Relaxed structures from a DFT study of interstitial Cl at the Lomer edge dislocation in Ge (Fd-3m)

They can include metastable forms and reference structures, such as a clean host or a free molecule. Learned potentials proposed many of the starting structures, and made any amorphous part.

The defect in the dipole's cell (ClGe560, charge -1), relaxed in r2SCAN:
561
Lattice="19.962 -20.1924 -2.0262 19.9653 20.1924 1.9898 0 0 16.0607" pbc="T T T"
Ge 20.049 -18.032 -0.018
Ge 22.153 -16.592 -0.021
Ge 18.176 -16.54 -0.023
Ge 20.489 -12.271 -0.019
Ge 24.498 -12.276 -0.025
Ge 16.588 -12.208 -0.016
Ge 12.659 -12.085 -0.013
Ge 26.565 -10.855 -0.027
Ge 10.644 -10.763 -0.011
Ge 14.662 -10.763 -0.015
Ge 18.56 -10.79 -0.017
Ge 22.497 -10.822 -0.022
Ge 8.646 -6.773 -0.008
Ge 12.642 -6.771 -0.012
Ge 16.519 -6.607 -0.014
Ge 20.394 -6.49 -0.02
Ge 24.424 -6.458 -0.027
Ge 28.553 -6.327 -0.038
Ge 32.664 -6.327 -0.041
Ge 10.643 -5.475 -0.01
Ge 6.782 -5.265 -0.008
Ge 14.506 -5.265 -0.012
Ge 18.354 -5.056 -0.017
Ge 22.334 -5.033 -0.019
Ge 26.394 -4.965 -0.026
Ge 34.821 -4.965 -0.032
Ge 30.608 -4.816 -0.037
Ge 9.398 -1.311 -0.009
Ge 11.89 -1.312 -0.01
Ge 5.636 -0.822 -0.004
Ge 15.652 -0.821 -0.016
Ge 1.605 -0.745 -0.002
Ge 19.685 -0.745 -0.018
Ge 23.725 -0.69 -0.019
Ge 37.493 -0.688 -0.034
Ge 27.814 -0.555 -0.025
Ge 33.406 -0.554 -0.032
Ge 19.691 -19.442 1.99
Ge 22.334 -15.158 1.987
Ge 18.357 -15.128 1.99
Ge 20.394 -13.697 1.988
Ge 24.423 -13.741 1.984
Ge 16.519 -13.577 1.993
Ge 10.644 -9.427 1.997
Ge 14.662 -9.423 1.993
Ge 18.56 -9.396 1.991
Ge 22.499 -9.369 1.985
Ge 26.566 -9.351 1.979
Ge 30.608 -9.34 1.978
Ge 8.631 -8.104 1.999
Ge 12.656 -8.102 1.995
Ge 16.587 -7.978 1.993
Ge 20.488 -7.918 1.989
Ge 24.499 -7.921 1.985
Ge 28.575 -7.838 1.977
Ge 10.644 -4.174 1.998
Ge 6.871 -3.904 2
Ge 14.419 -3.904 1.995
Ge 18.168 -3.639 1.99
Ge 22.146 -3.596 1.988
Ge 26.245 -3.495 1.975
Ge 34.973 -3.494 1.969
Ge 30.608 -3.265 1.966
Ge 8.872 -2.599 1.998
Ge 12.416 -2.601 1.997
Ge 5.194 -2.219 2.004
Ge 16.094 -2.218 1.992
Ge 20.042 -2.153 1.99
Ge 24.056 -2.107 1.992
Ge 37.161 -2.106 1.977
Ge 28.215 -1.988 1.964
Ge 33.001 -1.987 1.957
Ge 8.275 1.97 2.001
Ge 13.014 1.97 1.994
Ge 4.106 2.112 2.005
Ge 17.184 2.113 1.99
Ge 21.204 2.159 1.987
Ge 25.142 2.229 1.991
Ge 36.077 2.231 1.98
Ge 28.822 2.632 1.967
Ge 32.396 2.631 1.966
Ge 10.644 3.237 1.998
Ge 6.303 3.494 2.001
Ge 14.985 3.493 1.995
Ge 19.099 3.6 1.991
Ge 23.077 3.65 1.983
Ge 26.815 3.921 1.973
Ge 34.402 3.921 1.968
Ge 30.609 4.191 1.968
Ge 8.619 7.823 1.998
Ge 12.672 7.823 1.996
Ge 16.756 7.915 1.992
Ge 20.765 7.922 1.988
Ge 24.665 7.984 1.982
Ge 28.596 8.106 1.981
Ge 10.645 9.33 1.998
Ge 14.687 9.337 1.994
Ge 18.755 9.369 1.992
Ge 22.693 9.403 1.985
Ge 26.591 9.428 1.982
Ge 24.735 13.585 1.984
Ge 16.83 13.734 1.991
Ge 20.859 13.702 1.989
Ge 22.898 15.135 1.987
Ge 18.918 15.16 1.992
Ge 20.049 -18.032 3.997
Ge 22.153 -16.591 3.994
Ge 18.175 -16.541 4.001
Ge 20.49 -12.27 3.996
Ge 24.499 -12.274 3.992
Ge 16.589 -12.207 4.002
Ge 12.659 -12.084 4.003
Ge 26.566 -10.852 3.99
Ge 10.644 -10.763 4.005
Ge 14.662 -10.762 4.001
Ge 18.56 -10.79 3.999
Ge 22.498 -10.821 3.993
Ge 8.646 -6.773 4.007
Ge 12.642 -6.772 4.003
Ge 16.518 -6.607 4.001
Ge 20.394 -6.49 3.995
Ge 24.429 -6.451 3.991
Ge 28.559 -6.327 3.989
Ge 32.658 -6.328 3.985
Ge 10.643 -5.475 4.005
Ge 6.783 -5.265 4.007
Ge 14.506 -5.265 4.003
Ge 18.353 -5.056 3.998
Ge 22.333 -5.033 3.994
Ge 26.398 -4.954 3.991
Ge 34.817 -4.955 3.984
Ge 30.608 -4.813 3.986
Cl 30.608 -1.419 4.002
Ge 9.399 -1.312 4.006
Ge 11.89 -1.312 4.005
Ge 5.639 -0.822 4.011
Ge 15.649 -0.821 3.999
Ge 1.611 -0.744 4.013
Ge 19.679 -0.743 3.997
Ge 23.719 -0.676 3.994
Ge 37.5 -0.674 3.98
Ge 27.841 -0.536 3.992
Ge 33.377 -0.535 3.985
Ge 7.866 0.554 4.009
Ge 13.422 0.555 4.002
Ge 3.765 0.694 4.013
Ge 17.524 0.696 3.998
Ge 21.561 0.75 3.995
Ge 25.6 0.835 3.993
Ge 35.618 0.837 3.98
Ge 29.346 1.378 3.986
Ge 31.873 1.379 3.985
Ge 10.645 4.773 4.006
Ge 6.435 4.956 4.009
Ge 14.855 4.956 4.002
Ge 18.919 5.035 3.998
Ge 22.896 5.063 3.994
Ge 26.743 5.272 3.989
Ge 34.474 5.272 3.985
Ge 30.61 5.48 3.987
Ge 8.593 6.306 4.007
Ge 12.696 6.305 4.005
Ge 16.828 6.451 4.001
Ge 20.859 6.495 3.997
Ge 24.732 6.615 3.991
Ge 28.611 6.776 3.989
Ge 32.607 6.777 3.985
Ge 14.688 10.84 4
Ge 18.755 10.822 3.999
Ge 22.693 10.797 3.993
Ge 26.591 10.767 3.99
Ge 24.667 12.214 3.991
Ge 16.754 12.271 4.002
Ge 20.764 12.274 3.996
Ge 12.678 12.354 4
Ge 19.108 16.597 4
Ge 23.086 16.553 3.995
Ge 21.212 18.039 3.996
Ge 19.684 -19.442 6.004
Ge 22.334 -15.158 6.002
Ge 18.359 -15.126 6.008
Ge 20.396 -13.695 6.005
Ge 24.423 -13.741 5.999
Ge 16.524 -13.573 6.014
Ge 10.644 -9.426 6.013
Ge 14.662 -9.422 6.009
Ge 18.56 -9.396 6.007
Ge 22.499 -9.369 6.001
Ge 26.567 -9.351 6
Ge 30.608 -9.34 5.996
Ge 8.631 -8.103 6.015
Ge 12.656 -8.102 6.011
Ge 16.587 -7.978 6.008
Ge 20.488 -7.917 6.004
Ge 24.499 -7.921 5.998
Ge 28.576 -7.837 6
Ge 10.644 -4.173 6.012
Ge 6.871 -3.904 6.014
Ge 14.419 -3.903 6.01
Ge 18.167 -3.638 6.004
Ge 22.145 -3.596 6
Ge 26.241 -3.494 6.007
Ge 34.977 -3.495 6.001
Ge 30.611 -3.263 6.003
Ge 8.872 -2.599 6.013
Ge 12.416 -2.6 6.012
Ge 5.194 -2.219 6.018
Ge 16.094 -2.218 6.007
Ge 20.041 -2.153 6.004
Ge 24.053 -2.106 5.997
Ge 37.163 -2.106 5.982
Ge 28.212 -1.991 6.021
Ge 33.007 -1.989 6.014
Ge 8.275 1.97 6.016
Ge 13.014 1.97 6.01
Ge 4.107 2.113 6.021
Ge 17.183 2.113 6.006
Ge 21.204 2.159 6.003
Ge 25.142 2.229 5.994
Ge 36.076 2.231 5.982
Ge 28.823 2.631 6.005
Ge 32.394 2.629 6.006
Ge 10.643 3.238 6.013
Ge 6.303 3.494 6.016
Ge 14.985 3.494 6.01
Ge 19.099 3.601 6.006
Ge 23.076 3.651 6.007
Ge 26.815 3.92 6.005
Ge 34.4 3.92 6.001
Ge 30.609 4.19 6.004
Ge 8.62 7.825 6.015
Ge 12.671 7.824 6.012
Ge 16.754 7.918 6.009
Ge 20.764 7.922 6.004
Ge 24.664 7.985 6
Ge 28.596 8.106 5.997
Ge 10.645 9.332 6.013
Ge 14.686 9.34 6.011
Ge 18.754 9.37 6.007
Ge 22.692 9.403 6.001
Ge 26.591 9.428 5.999
Ge 24.736 13.584 5.999
Ge 16.826 13.741 6.009
Ge 20.859 13.702 6.004
Ge 22.9 15.135 6.002
Ge 18.92 15.16 6.005
Ge 20.046 -18.035 8.012
Ge 22.15 -16.592 8.009
Ge 18.171 -16.545 8.014
Ge 20.49 -12.269 8.012
Ge 24.498 -12.276 8.008
Ge 16.59 -12.204 8.02
Ge 12.66 -12.081 8.021
Ge 26.565 -10.855 8.007
Ge 10.644 -10.761 8.021
Ge 14.663 -10.759 8.019
Ge 18.562 -10.788 8.016
Ge 22.499 -10.821 8.009
Ge 8.646 -6.772 8.022
Ge 12.642 -6.77 8.018
Ge 16.519 -6.606 8.016
Ge 20.395 -6.489 8.01
Ge 24.424 -6.458 8.009
Ge 28.553 -6.326 8.016
Ge 32.664 -6.326 8.012
Ge 10.643 -5.474 8.02
Ge 6.782 -5.264 8.022
Ge 14.506 -5.264 8.018
Ge 18.355 -5.055 8.012
Ge 22.335 -5.032 8.008
Ge 26.394 -4.966 8.007
Ge 34.822 -4.966 8
Ge 30.608 -4.815 8.009
Ge 9.398 -1.311 8.021
Ge 11.89 -1.312 8.02
Ge 5.636 -0.822 8.027
Ge 15.652 -0.821 8.014
Ge 1.605 -0.745 8.028
Ge 19.685 -0.745 8.012
Ge 23.725 -0.69 8.008
Ge 37.494 -0.689 7.993
Ge 27.811 -0.555 8.006
Ge 33.409 -0.554 8.001
Ge 7.864 0.554 8.024
Ge 13.424 0.555 8.017
Ge 3.761 0.694 8.028
Ge 17.527 0.695 8.013
Ge 21.568 0.75 8.009
Ge 25.595 0.835 8.007
Ge 35.625 0.837 7.994
Ge 29.359 1.309 7.992
Ge 31.859 1.307 7.992
Ge 10.645 4.773 8.021
Ge 6.435 4.956 8.024
Ge 14.855 4.956 8.018
Ge 18.919 5.035 8.013
Ge 22.894 5.065 8.013
Ge 26.739 5.278 8.011
Ge 34.48 5.278 8.006
Ge 30.611 5.491 8.008
Ge 8.593 6.306 8.022
Ge 12.696 6.305 8.02
Ge 16.828 6.451 8.016
Ge 20.857 6.497 8.014
Ge 24.729 6.619 8.011
Ge 28.608 6.78 8.008
Ge 32.611 6.782 8.004
Ge 14.688 10.841 8.021
Ge 18.755 10.822 8.015
Ge 22.693 10.797 8.009
Ge 26.592 10.768 8.006
Ge 24.667 12.214 8.007
Ge 16.754 12.271 8.016
Ge 20.764 12.275 8.011
Ge 12.678 12.355 8.023
Ge 19.11 16.597 8.012
Ge 23.087 16.553 8.01
Ge 21.212 18.039 8.01
Ge 19.679 -19.443 10.02
Ge 22.331 -15.16 10.017
Ge 18.355 -15.129 10.02
Ge 20.393 -13.697 10.018
Ge 24.421 -13.744 10.014
Ge 16.516 -13.58 10.023
Ge 10.644 -9.423 10.028
Ge 14.664 -9.417 10.024
Ge 18.562 -9.392 10.022
Ge 22.499 -9.37 10.017
Ge 26.565 -9.356 10.018
Ge 30.608 -9.342 10.011
Ge 8.63 -8.101 10.03
Ge 12.656 -8.099 10.026
Ge 16.589 -7.975 10.023
Ge 20.49 -7.916 10.019
Ge 24.499 -7.924 10.016
Ge 28.574 -7.842 10.016
Ge 10.644 -4.173 10.028
Ge 6.869 -3.903 10.03
Ge 14.421 -3.903 10.026
Ge 18.173 -3.638 10.02
Ge 22.157 -3.598 10.016
Ge 26.272 -3.497 10.011
Ge 34.947 -3.497 10.005
Ge 30.609 -3.26 10.003
Ge 8.871 -2.599 10.028
Ge 12.417 -2.6 10.028
Ge 5.19 -2.219 10.033
Ge 16.098 -2.218 10.022
Ge 20.05 -2.153 10.02
Ge 24.072 -2.109 10.015
Ge 37.144 -2.109 10
Ge 28.242 -1.969 10.012
Ge 32.975 -1.97 10.005
Ge 8.274 1.97 10.031
Ge 13.016 1.969 10.025
Ge 4.104 2.111 10.036
Ge 17.186 2.112 10.021
Ge 21.207 2.157 10.017
Ge 25.154 2.224 10.016
Ge 36.064 2.225 10.005
Ge 28.838 2.599 10.002
Ge 32.38 2.598 10.002
Ge 10.644 3.236 10.028
Ge 6.301 3.493 10.031
Ge 14.987 3.493 10.025
Ge 19.102 3.6 10.021
Ge 23.081 3.646 10.019
Ge 26.835 3.906 10.011
Ge 34.382 3.907 10.007
Ge 30.609 4.176 10.007
Ge 8.62 7.823 10.03
Ge 12.672 7.823 10.028
Ge 16.756 7.916 10.025
Ge 20.764 7.923 10.02
Ge 24.664 7.988 10.018
Ge 28.595 8.109 10.014
Ge 10.645 9.33 10.029
Ge 14.687 9.337 10.027
Ge 18.754 9.37 10.023
Ge 22.691 9.405 10.018
Ge 26.59 9.431 10.016
Ge 24.735 13.586 10.014
Ge 16.831 13.733 10.027
Ge 20.859 13.703 10.019
Ge 22.898 15.136 10.017
Ge 18.918 15.161 10.019
Ge 20.045 -18.036 12.027
Ge 22.149 -16.593 12.024
Ge 18.17 -16.546 12.026
Ge 20.489 -12.27 12.025
Ge 24.496 -12.279 12.022
Ge 16.589 -12.204 12.027
Ge 12.66 -12.081 12.03
Ge 26.562 -10.861 12.02
Ge 10.644 -10.761 12.034
Ge 14.663 -10.759 12.029
Ge 18.562 -10.788 12.027
Ge 22.497 -10.824 12.023
Ge 8.646 -6.771 12.038
Ge 12.642 -6.77 12.034
Ge 16.52 -6.605 12.032
Ge 20.396 -6.489 12.026
Ge 24.428 -6.454 12.022
Ge 28.557 -6.316 12.019
Ge 32.661 -6.316 12.016
Ge 10.643 -5.474 12.036
Ge 6.781 -5.264 12.038
Ge 14.507 -5.264 12.033
Ge 18.356 -5.055 12.029
Ge 22.337 -5.032 12.025
Ge 26.4 -4.958 12.021
Ge 34.816 -4.958 12.014
Ge 30.608 -4.78 12.017
Ge 9.398 -1.311 12.036
Ge 11.891 -1.312 12.035
Ge 5.634 -0.823 12.042
Ge 15.654 -0.821 12.03
Ge 1.601 -0.746 12.043
Ge 19.689 -0.746 12.028
Ge 23.731 -0.694 12.025
Ge 37.488 -0.692 12.01
Ge 27.836 -0.558 12.021
Ge 33.382 -0.557 12.014
Ge 7.863 0.554 12.039
Ge 13.425 0.554 12.032
Ge 3.758 0.693 12.043
Ge 17.53 0.695 12.028
Ge 21.573 0.749 12.025
Ge 25.605 0.825 12.023
Ge 35.613 0.826 12.012
Ge 29.362 1.317 12.016
Ge 31.855 1.317 12.016
Ge 10.645 4.771 12.036
Ge 6.434 4.955 12.039
Ge 14.856 4.954 12.032
Ge 18.922 5.033 12.028
Ge 22.898 5.063 12.025
Ge 26.748 5.267 12.019
Ge 34.47 5.268 12.015
Ge 30.61 5.475 12.016
Ge 8.592 6.303 12.037
Ge 12.697 6.303 12.034
Ge 16.831 6.448 12.031
Ge 20.86 6.495 12.027
Ge 24.736 6.612 12.021
Ge 28.613 6.775 12.019
Ge 32.606 6.777 12.015
Ge 14.69 10.836 12.038
Ge 18.756 10.82 12.032
Ge 22.692 10.8 12.024
Ge 26.59 10.772 12.021
Ge 24.665 12.217 12.022
Ge 12.679 12.35 12.039
Ge 16.755 12.267 12.033
Ge 20.762 12.276 12.026
Ge 19.097 16.595 12.028
Ge 23.081 16.553 12.025
Ge 21.204 18.039 12.025
Ge 19.683 -19.442 14.036
Ge 22.333 -15.16 14.032
Ge 18.359 -15.126 14.032
Ge 20.395 -13.696 14.032
Ge 24.421 -13.744 14.029
Ge 16.524 -13.572 14.033
Ge 10.644 -9.426 14.043
Ge 14.662 -9.422 14.039
Ge 18.56 -9.396 14.036
Ge 22.498 -9.372 14.03
Ge 26.565 -9.356 14.023
Ge 30.608 -9.343 14.023
Ge 8.631 -8.103 14.045
Ge 12.657 -8.102 14.041
Ge 16.587 -7.978 14.038
Ge 20.488 -7.918 14.034
Ge 24.498 -7.925 14.027
Ge 28.574 -7.842 14.021
Ge 10.644 -4.173 14.044
Ge 6.869 -3.903 14.045
Ge 14.421 -3.903 14.041
Ge 18.173 -3.638 14.036
Ge 22.157 -3.598 14.033
Ge 26.272 -3.496 14.03
Ge 34.946 -3.497 14.023
Ge 30.609 -3.26 14.031
Ge 8.871 -2.599 14.044
Ge 12.417 -2.6 14.043
Ge 5.19 -2.219 14.049
Ge 16.098 -2.218 14.038
Ge 20.05 -2.153 14.036
Ge 24.072 -2.109 14.034
Ge 37.144 -2.109 14.02
Ge 28.242 -1.969 14.03
Ge 32.975 -1.969 14.023
Ge 8.274 1.969 14.047
Ge 13.016 1.969 14.04
Ge 17.186 2.112 14.036
Ge 21.208 2.156 14.033
Ge 25.154 2.224 14.03
Ge 36.064 2.225 14.019
Ge 28.838 2.6 14.03
Ge 32.38 2.598 14.03
Ge 10.644 3.236 14.043
Ge 6.301 3.493 14.047
Ge 14.987 3.492 14.04
Ge 19.103 3.599 14.036
Ge 23.082 3.646 14.031
Ge 26.835 3.907 14.027
Ge 34.382 3.907 14.023
Ge 30.609 4.176 14.026
Ge 8.619 7.821 14.045
Ge 12.672 7.82 14.042
Ge 16.758 7.912 14.039
Ge 20.766 7.922 14.033
Ge 24.664 7.988 14.025
Ge 28.595 8.109 14.024
Ge 10.645 9.327 14.043
Ge 14.69 9.331 14.041
Ge 18.755 9.367 14.037
Ge 22.692 9.405 14.029
Ge 26.59 9.431 14.026
Ge 24.734 13.587 14.03
Ge 16.827 13.737 14.039
Ge 20.857 13.703 14.035
Ge 22.897 15.136 14.033
Ge 18.916 15.16 14.036
Ge 4.104 2.111 14.051
Ge 13.424 0.555 16.047
Ge 17.528 0.695 16.044
Ge 21.569 0.749 16.041
Ge 25.596 0.835 16.04
Ge 35.623 0.837 16.029
Ge 29.358 1.31 16.041
Ge 31.858 1.31 16.04
Ge 14.856 4.955 16.047
Ge 18.921 5.033 16.043
Ge 22.895 5.064 16.037
Ge 26.739 5.278 16.028
Ge 34.48 5.279 16.023
Ge 30.611 5.491 16.025
Ge 12.697 6.303 16.05
Ge 16.83 6.448 16.047
Ge 20.858 6.496 16.041
Ge 24.729 6.619 16.031
Ge 28.608 6.78 16.031
Ge 32.611 6.782 16.026
Ge 14.69 10.836 16.044
Ge 18.756 10.82 16.044
Ge 22.693 10.797 16.038
Ge 26.592 10.768 16.036
Ge 24.667 12.214 16.037
Ge 16.755 12.268 16.045
Ge 20.764 12.274 16.041
Ge 12.679 12.35 16.045
Ge 19.097 16.595 16.045
Ge 23.081 16.553 16.041
Ge 21.203 18.039 16.042
Ge 7.864 0.554 16.054
Ge 3.76 0.694 16.058
Ge 10.645 4.771 16.051
Ge 6.435 4.955 16.054
Ge 8.592 6.303 16.053
